Calculated properties

r2SCAN+rVV10 gives triclinic Zn2Cd4SeTe5 [P1] a calculated width of the largest electronic gap close to E_F of 0.861 eV and a calculated energy separation between the highest filled and lowest empty states of 0.861 eV.